Computed values

compound	space group	case	lab value	method	calculated widest band gap in the vicinity of the Fermi level [eV]	calculated highest occupied to lowest unoccupied eigenvalue gap [eV]
C3 Ge1	P-4m2, no. 115	-	-	GGA-PBE	1.338	1.338
2H-MoTe<sub>2</sub>	P6<sub>3</sub>/mmc, no. 194	neutral interstitial oxygen (O<sub>i</sub>), 24-atom cell	undoped MoTe2 (2H, P63/mmc): band gap 1.0 eV (indirect, bulk)	HSE06@PBE	0.873	0.873